Computed values

We ran LDA on intermetallic NbMoIrPt (space group Pmm2, orthorhombic) and found that its magnetic moment is 0.00 μB/atom.
We ran r2SCAN+rVV10 on the rubidium sodium niobium oxide RbNa2Nb3O9 (space group Pmc2_1, orthorhombic) and found that its magnetic moment is 0.00 μB/atom.
When TeCl6 (space group R-3) is calculated with r2SCAN+D4, the magnetic moment is 0.00 μB/atom.
We ran r2SCAN on KV3O6(SeO3)(TeO3) (space group P63) and found that its magnetic moment is 0.00 μB/atom.